We ran LDA on trigonal CGeSi4 (P3m1) ((0001) in-plane biaxial strain of +1%) and found that its density of states within about 0.2 eV of the Fermi energy is 0.121 states/eV per atom.